orthorhombic MgMnN₂ (Pna2₁), without spin polarization / r2SCAN / E_f: -0.5 eV per atom
monoclinic In₂Ge₃N₄ (C2/m) / r2SCAN / E_f: 0.0 eV per atom
tetragonal Mn₂Co₄GeP (I4₁/amd) / r2SCAN / E_f: -0.3 eV per atom
monoclinic Au₆AlSi (C2/c) / r2SCAN / E_f: -0.1 eV per atom
La2Er2In3Al (Fmm2) / r2SCAN / E_f: -0.5 eV per atom
rhombohedral Cr₃MnB₈ (R-3m), without spin polarization / r2SCAN / E_f: -0.3 eV per atom
Co3Zn (Fm-3m) / r2SCAN / E_f: 0.0 eV per atom
monoclinic TlFeO(CO₃) (P2₁/c) / r2SCAN+U / E_f: -1.4 eV per atom
orthorhombic Y₂MoN₃ (Immm) / r2SCAN / E_f: -1.4 eV per atom
monoclinic LaBiZnO₄ (P2₁/m) / r2SCAN+rVV10 / E_f: -2.2 eV per atom
tetragonal La₂NbO₄ (I-4m2) / r2SCAN / E_f: -3.2 eV per atom
MoRh2Cu (P21/m) / r2SCAN / E_f: -0.2 eV per atom
Ta4Si (P21/m) / r2SCAN / E_f: -0.4 eV per atom
tetragonal CoAlB (I-4m2) / r2SCAN / E_f: -0.3 eV per atom
CoInSn2 (Cmmm) / r2SCAN / E_f: 0.1 eV per atom
Ga13Se6 (P-3), no spin / r2SCAN+rVV10 / E_f: -0.4 eV per atom